Compound; Symmetry; Case; Theory; Total magnetic moment per atom [μB/atom]
Ba2CrP2O9; P21/m; -; PBE+U; 0.14
Fe3Li2O8Te; P63mc, #186; at a pressure of 4.5 GPa; GGA-PBEsol; 0.79
Co2IrNi; P4/mmm, #123; at a pressure of 8 GPa; GGA-PBEsol; 1.02
K6MnO4; P63mc, #186; -; GGA-PBEsol; 0.45
Fe2CoNi3B6; Amm2; -0.75% biaxial strain in the (010) plane; revTPSS; 0.23
Tl2MnCoBr6; P-3m1; +1.5% biaxial strain in the (0001) plane; GGA-PBE; 0.79
CuF8Na4Pd; P-1, #2; -; HSE; 0.07
Ni3O6Se; P21/c, #14; -; r²SCAN; 0.20